- BaMoSbO6 [P312, No. 149]: r2SCAN+U ab-plane hole mass 3.1 m₀, hole effective mass along c 17 m₀
- Tb6RhBr10 [P-1, No. 2]: r2SCAN+rVV10 hole effective mass mh* at 4° from [001] 0.53 m₀, hole effective mass along a direction 13° from [1−10] 2.6 m₀, m* of holes at 26° from the normal to (100) 4.6 m₀
- Fr2P2S6 [Immm, No. 71]: r2SCAN+rVV10 a-axis hole mass mh,a 1.1 m₀, hole effective mass along c 3.2 m₀, mh* along b 9.4 m₀
- ordered VI0.5Cl2.5 [P1, No. 1]: r2SCAN+U+rVV10 hole eff. mass (2° from a) 6.7 m₀, hole effective mass mh* at 13° from [001] 14 m₀, effective mass of holes at 13° to the ac-plane normal 19 m₀
- CuV2O6 (copper metavanadate) [C2/c, No. 15]: r²SCAN hole effective mass mh* at 2° from [001] 21 m₀, m* of holes at 2° from the normal to (100) 27 m₀, mh* along b 33 m₀
- Na2Ce2NpS6 [C2/m]: r2SCAN+rVV10 mh* along b 15 m₀, hole eff. mass (2° from a) 17 m₀
- C8H6N2O3 [P2_1/c, No. 14]: r2SCAN+rVV10 mh* along b 4.3 m₀, hole eff. mass (2° from a) 34 m₀
- Tl4Pm3ErS8 [R-3m, No. 166]: r2SCAN+rVV10 ab-plane hole mass 0.54 m₀, hole effective mass along c 0.21 m₀
- C38H30S2 [P-1, No. 2]: r2SCAN+rVV10 hole effective mass along a direction 5° from [11−1] 0.81 m₀, m* of holes at 29° from the normal to (100) 2.0 m₀, hole mass mh at 25° off the b-axis 36 m₀
- KAgGeF6 [P312, No. 149]: r²SCAN ab-plane hole mass 31 m₀
- C12H10O2 [P-1, No. 2]: r2SCAN+rVV10 hole eff. mass (11° from a) 6.9 m₀, hole effective mass along a direction 5° from [111] 9.9 m₀, hole effective mass along a direction 12° from [01−1] 15 m₀
- BaLaCuTiO6 [Pmma, No. 51]: r²SCAN mh* along b 0.32 m₀, a-axis hole mass mh,a 3.9 m₀
- Li2HgAlF8 [Cmmm]: r²SCAN a-axis hole mass mh,a 0.54 m₀, hole effective mass along c 8.7 m₀, mh* along b 22 m₀
- RhPTe [Pca2_1, No. 29]: r²SCAN mh* along b 0.29 m₀, a-axis hole mass mh,a 0.29 m₀, hole effective mass along c 0.68 m₀
- Tl2PdF6 [P-3m1, No. 164]: r²SCAN ab-plane hole mass 1.9 m₀, hole effective mass along c 2.5 m₀
- Cu2MoSe4 [P-42m, No. 111]: r2SCAN+rVV10 ab-plane hole mass 0.95 m₀, hole effective mass along c 1.1 m₀